Simulation summary

Task: estimate the LAK on r²SCAN geometries result for an O atom (bonded to 1 Ga and 2 Zn; 2.76 Å from the defect) at an O vacancy holding two H (charge +2; as one H on metal and a hydroxyl; the missing O was bonded to 2 Ga and 1 Zn; nearest metals Ga at 1.8 Å, Ga at 1.9 Å, Zn at 3.2 Å, Ga at 3.4 Å and Ga at 3.5 Å) in amorphous Ga-Zn oxide (Ga:Zn = 2:1) (remark: such values missed their lab check; a learned potential made the glass).
Answer: ¹⁷O C_Q -2.10 MHz

Q: What does HSE06 on r²SCAN geometries give for an O atom (of a hydroxyl; neighbours Ga at 1.89 Å (which has 4 O), In at 2.33 Å (6 O), In at 2.35 Å (6 O); H at 1.003 Å; 1.0 Å from the defect) at interstitial H (charge +1; as a hydroxyl; nearest metals Ga at 2.3 Å, In at 2.4 Å, Ga at 2.6 Å, In at 3.0 Å and In at 3.4 Å) in amorphous In-Ga-O with In:Ga = 2:1 (remark: such values missed their lab check; a learned potential made the glass; the sign means little, as η is near 1)?
A: The ¹⁷O C_Q is -4.56 MHz and the η (EFG) is 0.95.

Q: What does HSE06 on r²SCAN geometries give for an O atom (bonded to 2 In and 1 Ga; 3.07 Å from the defect) at interstitial H (charge -1; as a hydroxyl; nearest metals In at 2.4 Å, Ga at 2.4 Å, Ga at 2.5 Å, Ga at 2.8 Å and Ga at 3.1 Å) in amorphous In-Ga oxide (In:Ga = 1:1) (remark: such values missed their lab check; a learned potential made the glass; it may ionize in a larger cell; metals trap two of the electrons, and in HSE06 such forms are almost never as stable as charge +1; the sign means little, as η is near 1)?
A: The ¹⁷O C_Q is 4.59 MHz.

Task: estimate the LAK on r²SCAN geometries result for an O atom (bonded to 3 In and 1 Zn; 2.17 Å from the defect) at interstitial H (charge +1; as a hydroxyl; nearest metals Zn at 2.4 Å, Zn at 2.5 Å, In at 2.7 Å, In at 2.7 Å and Zn at 3.0 Å) in amorphous In-Zn oxide (In:Zn = 1:2) (remark: such values missed their lab check; a learned potential made the glass).
Answer: ¹⁷O C_Q 1.84 MHz

Task: estimate the LAK on r²SCAN geometries result for an O atom (bonded to 1 In and 2 Ga; 2.49 Å from the defect) at an O vacancy holding one H (charge -1; as H on metal; the missing O was bonded to 1 In and 2 Ga; nearest metals Ga at 1.4 Å, Ga at 1.6 Å, In at 2.4 Å, Ga at 2.8 Å and Ga at 3.4 Å) in amorphous In-Ga-O with In:Ga = 1:5 (remark: such values missed their lab check; a learned potential made the glass; metals trap two of the electrons, and in HSE06 such forms are almost never as stable as charge +1).
Answer: ¹⁷O C_Q -4.94 MHz

Q: What does LAK on r²SCAN geometries give for an O atom (bonded to 4 In at 2.06 to 2.35 Å) (the lower in coupling of 2 such) in In-Ga-Zn oxide (amorphous, 4:1:1 metal atomic ratio) (defect-free quenched configuration #5) (remark: such values missed their lab check; a learned potential made the glass)?
A: The ¹⁷O C_Q is -2.88 MHz.

Q: What does LAK on r²SCAN geometries give for an O atom (bonded to 3 Ga and 1 Zn at 1.87 to 2.12 Å) in amorphous Ga-Zn-O with Ga:Zn = 5:1 (defect-free quenched configuration #4) (remark: such values missed their lab check; a learned potential made the glass)?
A: The ¹⁷O C_Q is -2.19 MHz.

Q: What does r²SCAN with semicore states give for an O atom (bonded to 2 Ga and 1 Zn at 1.88 to 1.95 Å) in amorphous Ga-Zn-O with Ga:Zn = 1:2 (defect-free quenched configuration #5) (remark: such values missed their lab check; a learned potential made the glass)?
A: The ¹⁷O C_Q is 4.90 MHz.